Calculated properties

When a film, in (001) orientation, of AgNiO2 (≈7-Å-thick layer with the outermost Ag substituted by Cu, indices in the ordered crystal's lattice basis) is calculated with PBEsol, the mean nearest-neighbour distance is 1.890 angstrom, the thickness t measured between outermost atomic centres is 5.215 angstrom and the minimum distance d_min from a substitution site to any atom in the rest of the slab is 1.891 angstrom.

We ran WC on Ba6FeCoC8 [P-1, no. 2] and found that its magnetic moment per atom is 0.08 μB/atom.

We ran HSE06+D3(BJ) on a lead-on-vanadium substitution (Pb_V) (4-fold site) in beta-V2O5 [P2_1/m, no. 11] (substituted fraction x = 1/8) (remark: doubtful: it includes the strain energy of another functional's geometry) and found that its substitution energy E_sub is 7.72 eV.

When Y3AlS [R-3m, no. 166] is calculated with r2SCAN, the V/N is 27.0 Å³/atom.